crystal  space group  method  remark  maximum zone-center phonon frequency (no LO-TO splitting) [cm-1]
Ti2GeSiO8  I-4  SevenNet-0 (machine-learned potential)  without LO-TO splitting  834
PdAgSn4  P4/mmm  PET-OMAD-S (machine-learned potential)  without LO-TO splitting  151